Calculated properties

When diffusion of interstitial Ga in wurtzite AlN (+1 charge state) is calculated with RPA+ on HSE06's orbitals (remark: this method missed its lab check), the migration barrier in the (0 0 1) plane is 0.40 eV. When diffusion of interstitial vanadium in diamond-cubic Si (neutral, unpaired electrons: 1) is calculated with RPA+ on r2SCAN's orbitals (remark: If the spin changes on the way, to 5 unpaired electrons, the barrier in r2SCAN could be as low as 1.18 eV; In HSE06 the form with 5 unpaired electrons is 0.09 eV lower, and its own barrier is 1.00 eV; If the spin changes on the way, to 3 unpaired electrons, the barrier in r2SCAN could be as low as 1.38 eV; If the spin changes on the way, to 3 unpaired electrons, the barrier in HSE06 could be as low as 1.12 eV), the migration energy for three-dimensional diffusion is 1.77 eV. When diffusion of interstitial H in zircon-type ZrSiO₄ (+1 charge state) is calculated with hybrid DFT (HSE06) (remark: this method missed its lab check), the ΔE_m ([0 0 1] direction) is 0.39 eV. When Co migration by the interstitial mechanism in GaN (wurtzite, charge +2, unpaired electrons: 3) is calculated with hybrid DFT (HSE06) (remark: this method missed its lab check), the migration barrier in the (0 0 1) plane is 1.30 eV.